Within r²SCAN with spin–orbit coupling, electrons in YCuMgTe3 [P21/m] (remark: The undoped crystal's own electrons and holes change the coefficient by 10 μV/K or more up to 10¹⁸ per cm³ at 600 K and up to 10¹⁹ at 900 K, and the second set's often at heavier doping and lower temperature too. Those values hang on the gap, and on giving electrons and holes the same relaxation time. r2SCAN usually makes a gap too narrow. HSE06 gives these bands a gap of 0.88 eV) is found to have a Seebeck coefficient α for a doping density of 1e+18/cm³ at 900 K of -103 μV/K, a Seebeck coefficient α for a doping density of 1e+19/cm³ at 900 K of -312 μV/K, a Seebeck coefficient α for a doping density of 1e+20/cm³ at 900 K of -178 μV/K and a Seebeck coefficient α for a doping density of 1e+21/cm³ at 900 K of -80 μV/K.
Within HSE06 with spin–orbit coupling, free carriers (electrons) in BaIn2Se2S2 [Cccm] is found to have a Seebeck coefficient α for a doping density of 1e+18/cm³ at 900 K of -577 μV/K, a Seebeck coefficient α for a doping density of 1e+19/cm³ at 900 K of -383 μV/K, a Seebeck coefficient α for a doping density of 1e+20/cm³ at 900 K of -216 μV/K and a Seebeck coefficient α for a doping density of 1e+21/cm³ at 900 K of -81 μV/K.
Holes in the valence band of Tm2O2(CN2) [P-3m1] was studied in HSE06 hybrid DFT, where its Seebeck coefficient α for a doping density of 1e+18/cm³ at 900 K equals 819 μV/K, its Seebeck coefficient α for a doping density of 1e+19/cm³ at 900 K equals 621 μV/K, its Seebeck coefficient α for a doping density of 1e+20/cm³ at 900 K equals 422 μV/K and its Seebeck coefficient α for a doping density of 1e+21/cm³ at 900 K equals 226 μV/K.
Within r²SCAN with spin–orbit coupling, free carriers (electrons) in HgCdSe2 [P3m1] (remark: The undoped crystal's own electrons and holes change the coefficient by 10 μV/K or more up to 10¹⁸ per cm³ at 600 K and up to 10¹⁹ at 900 K, and the second set's often at heavier doping and lower temperature too. Those values hang on the gap, and on giving electrons and holes the same relaxation time. r2SCAN usually makes a gap too narrow. HSE06 gives these bands a gap of 0.47 eV) is found to have a Seebeck coefficient α for a doping density of 1e+18/cm³ at 900 K of -95 μV/K and a Seebeck coefficient α for a doping density of 1e+19/cm³ at 900 K of -101 μV/K.
Within HSE06 with spin–orbit coupling, free carriers (electrons) in BaW2TeO9 [P2_1] is found to have a Seebeck coefficient α for a doping density of 1e+18/cm³ at 900 K of -800 μV/K, a Seebeck coefficient α for a doping density of 1e+19/cm³ at 900 K of -602 μV/K, a Seebeck coefficient α for a doping density of 1e+20/cm³ at 900 K of -403 μV/K and a Seebeck coefficient α for a doping density of 1e+21/cm³ at 900 K of -201 μV/K.
Within HSE06 with spin–orbit coupling, free carriers (electrons) in trigonal tripotassium sodium diselenate is found to have a Seebeck coefficient α for a doping density of 1e+18/cm³ at 900 K of -556 μV/K, a Seebeck coefficient α for a doping density of 1e+19/cm³ at 900 K of -359 μV/K and a Seebeck coefficient α for a doping density of 1e+20/cm³ at 900 K of -174 μV/K.
Within HSE06 with spin–orbit coupling, electrons in β-Zn2P2O7 [C2/m] is found to have a Seebeck coefficient α for a doping density of 1e+18/cm³ at 900 K of -529 μV/K, a Seebeck coefficient α for a doping density of 1e+19/cm³ at 900 K of -332 μV/K and a Seebeck coefficient α for a doping density of 1e+20/cm³ at 900 K of -151 μV/K.
Within HSE06 with spin–orbit coupling, holes in the valence band of Ca2HfZrO6 [P2_1/c] is found to have a Seebeck coefficient α for a doping density of 1e+18/cm³ at 900 K of 854 μV/K, a Seebeck coefficient α for a doping density of 1e+19/cm³ at 900 K of 656 μV/K, a Seebeck coefficient α for a doping density of 1e+20/cm³ at 900 K of 459 μV/K and a Seebeck coefficient α for a doping density of 1e+21/cm³ at 900 K of 271 μV/K.
Free carriers (electrons) in MgZnPtO4 [Imma] was studied in r²SCAN with spin–orbit coupling, where its Seebeck coefficient α for a doping density of 1e+18/cm³ at 900 K equals -678 μV/K, its Seebeck coefficient α for a doping density of 1e+19/cm³ at 900 K equals -481 μV/K, its Seebeck coefficient α for a doping density of 1e+20/cm³ at 900 K equals -298 μV/K and its Seebeck coefficient α for a doping density of 1e+21/cm³ at 900 K equals -149 μV/K.
Holes in the valence band of rubidium-intercalated graphite (RbC8) was studied in HSE06 with spin–orbit coupling, where its Seebeck coefficient α for a doping density of 1e+18/cm³ at 900 K equals -16 μV/K, its Seebeck coefficient α for a doping density of 1e+19/cm³ at 900 K equals -16 μV/K, its Seebeck coefficient α for a doping density of 1e+20/cm³ at 900 K equals -16 μV/K and its Seebeck coefficient α for a doping density of 1e+21/cm³ at 900 K equals -18 μV/K.
Holes in the valence band of alpha-zirconium nitride iodide was studied in HSE06 with spin–orbit coupling, where its Seebeck coefficient α for a doping density of 1e+18/cm³ at 900 K equals 651 μV/K, its Seebeck coefficient α for a doping density of 1e+19/cm³ at 900 K equals 455 μV/K, its Seebeck coefficient α for a doping density of 1e+20/cm³ at 900 K equals 275 μV/K and its Seebeck coefficient α for a doping density of 1e+21/cm³ at 900 K equals 153 μV/K.
Holes in Sn5O2(PO4)2 [P-1] was studied in HSE06 with spin–orbit coupling, where its Seebeck coefficient α for a doping density of 1e+18/cm³ at 900 K equals 753 μV/K, its Seebeck coefficient α for a doping density of 1e+19/cm³ at 900 K equals 555 μV/K, its Seebeck coefficient α for a doping density of 1e+20/cm³ at 900 K equals 358 μV/K and its Seebeck coefficient α for a doping density of 1e+21/cm³ at 900 K equals 172 μV/K.
Holes in the valence band of Ca4O3F2 [C2/m] was studied in r²SCAN with spin–orbit coupling, where its Seebeck coefficient α for a doping density of 1e+18/cm³ at 900 K equals 813 μV/K, its Seebeck coefficient α for a doping density of 1e+19/cm³ at 900 K equals 614 μV/K, its Seebeck coefficient α for a doping density of 1e+20/cm³ at 900 K equals 417 μV/K and its Seebeck coefficient α for a doping density of 1e+21/cm³ at 900 K equals 223 μV/K.
Free carriers (electrons) in Ba2ZnTeO6 [R-3m] was studied in HSE06 with spin–orbit coupling, where its Seebeck coefficient α for a doping density of 1e+18/cm³ at 900 K equals -525 μV/K, its Seebeck coefficient α for a doping density of 1e+19/cm³ at 900 K equals -329 μV/K and its Seebeck coefficient α for a doping density of 1e+20/cm³ at 900 K equals -152 μV/K.
Holes in the valence band of K4PbF6 [R-3c] was studied in r²SCAN with spin–orbit coupling (remark: The holes are so heavy that they may hop rather than move in bands, which the calculation assumes), where its Seebeck coefficient α for a doping density of 1e+18/cm³ at 900 K equals 807 μV/K, its Seebeck coefficient α for a doping density of 1e+19/cm³ at 900 K equals 608 μV/K, its Seebeck coefficient α for a doping density of 1e+20/cm³ at 900 K equals 409 μV/K and its Seebeck coefficient α for a doping density of 1e+21/cm³ at 900 K equals 206 μV/K.
Within r²SCAN with spin–orbit coupling, holes in the valence band of Nd2Zn6Ge3 [P-62m] (remark: The undoped crystal's own electrons and holes change the coefficient by 10 μV/K or more up to 10²⁰ per cm³ at 300 K, up to 10²¹ at 600 K and up to 10²¹ at 900 K, and the second set's often at heavier doping and lower temperature too. Those values, of which some even have their sign reversed, hang on the overlap, and on giving electrons and holes the same relaxation time. r2SCAN can close a real gap) is found to have a Seebeck coefficient α for a doping density of 1e+18/cm³ at 900 K of -9 μV/K, a Seebeck coefficient α for a doping density of 1e+19/cm³ at 900 K of -8 μV/K, a Seebeck coefficient α for a doping density of 1e+20/cm³ at 900 K of -4 μV/K and a Seebeck coefficient α for a doping density of 1e+21/cm³ at 900 K of 37 μV/K.
Within r²SCAN with spin–orbit coupling, free carriers (electrons) in Ca6Se5S [C2/m] is found to have a Seebeck coefficient α for a doping density of 1e+18/cm³ at 900 K of -638 μV/K, a Seebeck coefficient α for a doping density of 1e+19/cm³ at 900 K of -440 μV/K, a Seebeck coefficient α for a doping density of 1e+20/cm³ at 900 K of -246 μV/K and a Seebeck coefficient α for a doping density of 1e+21/cm³ at 900 K of -84 μV/K.
Free carriers (electrons) in Cs3TiF7 [P4/mbm] was studied in HSE06 with spin–orbit coupling (remark: The electrons are so heavy that they may hop rather than move in bands, which the calculation assumes), where its Seebeck coefficient α for a doping density of 1e+18/cm³ at 900 K equals -867 μV/K, its Seebeck coefficient α for a doping density of 1e+19/cm³ at 900 K equals -668 μV/K, its Seebeck coefficient α for a doping density of 1e+20/cm³ at 900 K equals -470 μV/K and its Seebeck coefficient α for a doping density of 1e+21/cm³ at 900 K equals -269 μV/K.
Free carriers (electrons) in NaBS2O8 [P2/c] was studied in HSE06 with spin–orbit coupling, where its Seebeck coefficient α for a doping density of 1e+18/cm³ at 900 K equals -568 μV/K, its Seebeck coefficient α for a doping density of 1e+19/cm³ at 900 K equals -371 μV/K and its Seebeck coefficient α for a doping density of 1e+20/cm³ at 900 K equals -184 μV/K.
Within HSE06 with spin–orbit coupling, free carriers (electrons) in InGaSnO5 [P2/m] is found to have a Seebeck coefficient α for a doping density of 1e+18/cm³ at 900 K of -466 μV/K, a Seebeck coefficient α for a doping density of 1e+19/cm³ at 900 K of -272 μV/K and a Seebeck coefficient α for a doping density of 1e+20/cm³ at 900 K of -106 μV/K.
Electrons in ZnRh2O4 [Fd-3m] was studied in r²SCAN with spin–orbit coupling, where its Seebeck coefficient α for a doping density of 1e+18/cm³ at 900 K equals -713 μV/K, its Seebeck coefficient α for a doping density of 1e+19/cm³ at 900 K equals -524 μV/K, its Seebeck coefficient α for a doping density of 1e+20/cm³ at 900 K equals -328 μV/K and its Seebeck coefficient α for a doping density of 1e+21/cm³ at 900 K equals -148 μV/K.
Holes in the valence band of RbNaS [P4/nmm] was studied in r²SCAN with spin–orbit coupling, where its Seebeck coefficient α for a doping density of 1e+18/cm³ at 900 K equals 838 μV/K, its Seebeck coefficient α for a doping density of 1e+19/cm³ at 900 K equals 639 μV/K, its Seebeck coefficient α for a doping density of 1e+20/cm³ at 900 K equals 442 μV/K and its Seebeck coefficient α for a doping density of 1e+21/cm³ at 900 K equals 254 μV/K.
Holes in the valence band of CaAg2SiTe4 [I-42m] was studied in HSE06 with spin–orbit coupling, where its Seebeck coefficient α for a doping density of 1e+18/cm³ at 900 K equals 675 μV/K, its Seebeck coefficient α for a doping density of 1e+19/cm³ at 900 K equals 478 μV/K, its Seebeck coefficient α for a doping density of 1e+20/cm³ at 900 K equals 286 μV/K and its Seebeck coefficient α for a doping density of 1e+21/cm³ at 900 K equals 121 μV/K.
Within HSE06 with spin–orbit coupling, free carriers (electrons) in wurtzite magnesium telluride [P6_3mc] is found to have a Seebeck coefficient α for a doping density of 1e+18/cm³ at 900 K of -449 μV/K, a Seebeck coefficient α for a doping density of 1e+19/cm³ at 900 K of -263 μV/K and a Seebeck coefficient α for a doping density of 1e+20/cm³ at 900 K of -161 μV/K.